{"compound": "wurtzite AlN", "space_group": "P6₃mc", "system": "Y_Al–Nᵢ pair, charge +2, spin 1/2, about C1 symmetry, nucleus: N with 1 N at 1.19 Å, 2 Al at 1.96 to 2.00 Å and 1 Y at 2.42 Å, part of the defect, 1.19 Å from the atom with the most spin", "method": "PBEsol on HSE06 geometries", "isotropic part of the nitrogen-14 hyperfine tensor [MHz]": -0.62, "¹⁴N dipolar HFCC A_dip (A∥ = A_iso + 2A_dip) [MHz]": 15.2, "¹⁴N NQCC [MHz]": 2.69, "Voronoi atomic spin population ρ [electrons]": 0.272}